crystal & space group & system & functional & VBM depth below vacuum [eV] \\
\hline
In3Ga2As5 & Imm2 & (100) surface, 8.4 Å film & PBE0 & 5.67 \\